First-principles data

* Zr2Ag2Al (P4mm, no. 99): r2SCAN bulk modulus 104 GPa